DFT results

## Cu$_{4}$ZrTe$_{4}$ [P-43m, #215], temperature: 300
r2SCAN results
largest principal value of the r2SCAN BTE lattice thermal conductivity tensor at 300 K: 3.58 W/(m·K)
average lattice thermal conductivity κ$_{L}$ at 300 K without isotope scattering (Boltzmann transport equation, r2SCAN): 3.61 W/(m·K)
Γ$_{4ph}$/Γ$_{total}$ of heat-carrying phonons at 300 K (r2SCAN, BTE): 11.0 %
phonon mean free path at 50% cumulative lattice thermal conductivity at 300 K (BTE, r2SCAN): 85.4 nm
lattice contribution to the thermal conductivity along a at 300 K (Boltzmann transport, r2SCAN functional): 3.58 W/(m·K)
b-axis κ$_{l}$ at T = 300 K obtained by solving the BTE with the r²SCAN functional: 3.58 W/(m·K)

## ordered CdTe$_{0.25}$Se$_{0.25}$S$_{0.5}$ [I-4, #82], temperature: 300
r2SCAN results
largest principal value of the r2SCAN BTE lattice thermal conductivity tensor at 300 K: 5.03 W/(m·K)
average lattice thermal conductivity κ$_{L}$ at 300 K without isotope scattering (Boltzmann transport equation, r2SCAN): 5.02 W/(m·K)
four-phonon contribution to the total scattering rate of heat-carrying phonons at 300 K (r2SCAN): 23 %
phonon mean free path at 50% cumulative lattice thermal conductivity at 300 K (BTE, r2SCAN): 184.2 nm
lattice contribution to the thermal conductivity along a at 300 K (Boltzmann transport, r2SCAN functional): 5.03 W/(m·K)
b-axis κ$_{l}$ at T = 300 K obtained by solving the BTE with the r²SCAN functional: 5.03 W/(m·K)

## Sr$_{2}$Bi$_{2}$O$_{2}$Te$_{3}$ [C2/m, #12]
r2SCAN+rVV10 results
largest principal value of the r2SCAN BTE lattice thermal conductivity tensor at 300 K: 2.48 W/(m·K)

## Be$_{2}$PbSiP$_{4}$ [I-4, #82]
r2SCAN results
largest principal value of the r2SCAN BTE lattice thermal conductivity tensor at 300 K: 30.25 W/(m·K)

## HgZn$_{2}$Te$_{3}$ [Cc, #9]
r2SCAN results
largest principal value of the r2SCAN BTE lattice thermal conductivity tensor at 300 K: 1.92 W/(m·K)

## CaMg$_{2}$Bi$_{2}$ [P-3m1, #164]
r2SCAN results
largest principal value of the r2SCAN BTE lattice thermal conductivity tensor at 300 K: 4.87 W/(m·K)

## Ba2Ge2Te5 [Pna21]
r2SCAN results
largest principal value of the r2SCAN BTE lattice thermal conductivity tensor at 300 K: 0.69 W/(m·K)

## α-NaFeO2-type SrHfN2 [R-3m]
r2SCAN results
largest principal value of the r2SCAN BTE lattice thermal conductivity tensor at 300 K: 7.68 W/(m·K)